Calculated properties

MS2 gives In₄Al₂As₅P (space group #1) (remark: doubtful: it includes the strain energy of another functional's geometry) a formation energy referenced to the Cm phases of In₆As₅P and Al₆As₅P of 3.673 meV per atom.
r²SCAN gives the (010) surface of Ag3CuSn2 (space group Immm) (4.2 Å film) (remark: doubtful: it includes the strain energy of another functional's geometry) a surface energy of 0.7 J m-2.
LDA predicts that a free-standing 2D crystal of GeBi₂S₂Te₂ (space group #160) (2 layers) has a cleavage energy Ecl of 0.3 J m-2.
PET-OMat-S (machine-learned potential) predicts that a (100)-oriented surface of nickel silicide (Ni₂Si) (space group #62) (4.9 Å film) has a surface energy of 1.8 J m-2.
SevenNet-l3i5 (machine-learned potential) gives iron cobalt silicide (FeCoSi₄) (space group #166) a VRH shear modulus G of 18.15 GPa, a polycrystalline Young's modulus (Hill) of 52.62 GPa, a second-order elastic constant C11 of 203.9 GPa, a second-order elastic constant C12 of 162.6 GPa, a second-order elastic constant C13 of 153.1 GPa and a second-order elastic constant C33 of 227.3 GPa.
GGA-PBEsol gives neutral Si on the C site (Si_C) (next to 1 Si and 3 Ta) in TaSiC₂ (space group #186) (32-atom cell) a near-Fermi-level density of states (DOS, window half-width ≈ 0.4 eV) of 0.312 states/eV per atom.
rev-vdW-DF2 gives a free-standing 2D crystal of GeSb₂Te₄ (space group #160) (1 layer) (remark: doubtful) an ionization energy of 4.8 eV.
GGA-PBEsol gives hexagonal SnTi₃ an average volume per atom of 17 Å^3/atom.